First-principles data

Calculations on the elementary step CH$_{3}$NH* → CH$_{3}$N* + H* on Si-terminated MoSi$_{2}$(10$\bar{1}$1) (hexagonal phase) with r2SCAN+rVV10//rev-vdW-DF2 (remark: the same calculation in rev-vdW-DF2 missed its lab check) yield a forward activation barrier from the adsorbed reactant of 1.37 eV. Calculations on an isolated pair of neutral Nb and Pt atoms (lowest electronic state found, head-on collision, by centre-of-mass energy) with scalar-relativistic ωB97M-V (remark: not checked against measurements; lacks spin-orbit coupling, which matters here) yield a classical turning point at 1 eV of 1.765 Å, a classical turning point at 3 eV of 1.708 Å, a classical turning point at 10 eV of 1.584 Å, a classical turning point at 30 eV of 1.410 Å and a classical turning point at 100 eV of 1.178 Å. Calculations on La-doped polar orthorhombic Hf$_{0.5}$Zr$_{0.5}$O$_{2}$ (Pca2₁) with La on 6.25% of cation sites and charge-compensating vacancies on 1.56% of O sites ((001) film at +2% biaxial strain, one quasi-random Hf15Zr15La2O63 cell, uniform polarization reversal with oxygen crossing the cation planes, through Pbcm) with GGA-PBEsol (remark: the same calculation in r2SCAN+rVV10 missed its lab check; real films switch at far lower fields) yield a forward intrinsic coercive field (maximum-slope estimate from the switching path) of 15.8 MV/cm and an intrinsic coercive field from the maximum slope of the switching path, backward of 15.6 MV/cm. With r2SCAN+rVV10, we obtain for the etch step (*Si)GeBr3 + HF(g) + H2O(g) → *SiH + GeBr3F(g) + H2O(g) (HF breaking the last Ge-Si back bond, with H2O as the proton's relay) on Si(111):H (1 H per top Si) (1.15 nm² cell) (remark: its k-points omit Γ, so the gap may be too wide) a lowest unoccupied energy level of the slab relative to vacuum after the reaction step and removal of any gaseous product of -3.62 eV. With HSE06, we obtain for B on C's site next to interstitial H in C (Fd-3m) (in its lowest form at each charge) (remark: the pair may not be bound) a (0/-1) charge transition level above the VBM at -1.5% hydrostatic volume change of 4.429 eV, a (0/-1) charge transition level above the VBM at +1.5% hydrostatic volume change of 4.216 eV, a (0/-1) transition level above the valence band maximum under -2% biaxial (001) in-plane strain, for the lowest-energy orientation of 4.417 eV, a (0/-1) transition level above the valence band maximum under +2% biaxial (001) in-plane strain, for the lowest-energy orientation of 3.820 eV, an ε(0/-1) − E$_{VBM}$ for the lowest-energy orientation under [110] uniaxial stress at -1% strain of 4.243 eV and an ε(0/-1) − E$_{VBM}$ for the lowest-energy orientation under [110] uniaxial stress at +1% strain of 4.113 eV. With PBE0-D3(BJ), we obtain for gaseous Te(NHtBu)2 a Te-N internuclear separation (center-ligand) of 2.007 Å, an intrinsic atomic orbital (IAO) charge of the central Te atom of 0.59 e and an atoms-in-molecules (AIM) charge of the central Te atom of 0.92 e. Calculations on polar orthorhombic (Pca2_1) ZrO$_{2}$, Si on 6.25% of cation sites, uncompensated O vacancies on 1.56% of O sites (stress-free, one quasi-random Zr30Si2O63 cell, uniform polarization reversal through the tetragonal structure) with r2SCAN+rVV10 yield an average displacement of the anions with respect to the cations of 0.462 Å and an anion effective charge Z$_{eff}$ averaged over its displacement of -1.96 e. With ωB97X-D3(BJ), we obtain for gaseous GeH3(NiPr2) (name: (diisopropylamino)germane) a θ$_{max}$(H–Ge–N) of 114 degrees. With RPBE, we obtain for Ta-vacancy-assisted migration of Ta-site Zn in θ-TaN (P$\bar{6}$m2, no. 187) (path: the lowest for long-range travel within one plane) (remark: not checked against measurements) a lowest principal value of the migration dipole tensor, P$_{saddle}$ − ⟨P$_{ground}$⟩ with the ground state averaged over its orientations (positive when it dilates the lattice) of 0.8 eV, an intermediate principal component of the activation elastic dipole, saddle point minus orientation-averaged ground state (positive if it expands the crystal) of 4.3 eV and a largest principal value of the saddle-point elastic dipole tensor relative to the orientationally averaged ground-state dipole tensor (positive for lattice expansion) of 13.8 eV. With RPBE on rescaled PBEsol geometries, we obtain for (0001) cleavage with Li replacing Co atoms at the fracture plane in Co (P6$_{3}$/mmc, no. 194) (4.78 Li per nm² or 1 per 4 primitive cells of the plane, neutral cell, cut between atomic planes 1.98 Å apart) (remark: the same calculation in PBEsol missed its lab check) a relaxed ΔW$_{sep}$ per Li atom (bulk-to-surface E$_{seg}$, negative if embrittling) of -0.73 eV and a relative change in relaxed cleavage energy compared with the pristine crystal of -14.0 %. With RPBE on r2SCAN+rVV10 geometries, we obtain for one Cr atom on free-standing monolayer 1H-MoSe2 with a vacancy of one Mo and all its six Se neighbours (remark: not checked against measurements; the empty opening is metastable; assumes that the spin changes freely; leaving the opening costs more; a lower state that displaces an atom of the sheet isn't counted) a ΔE‡ for passage through the sheet from the most stable site of 0.23 eV. With r2SCAN+rVV10//rev-vdW-DF2, we obtain for the CH₃CH₂C(O)CHCCHCH* + O* → CH₃CH₂C(O)CHCCHC* + OH* step on the (211) surface of Ir (remark: the same calculation in rev-vdW-DF2 missed its lab check) an activation barrier from reactants adsorbed at infinite separation of 1.66 eV.